Calculated properties

[PBEsol] YSc3 (space group Cmcm): bulk modulus B = 51 GPa
[r²SCAN+rVV10] tetragonal Cu4MoO5 (space group I-4): bulk modulus B = 41 GPa
[r2SCAN] Co2Si3Te3 (space group R-3): bulk modulus B = 101 GPa
[r²SCAN+U] FeOsO4 (space group I41md): bulk modulus B = 230 GPa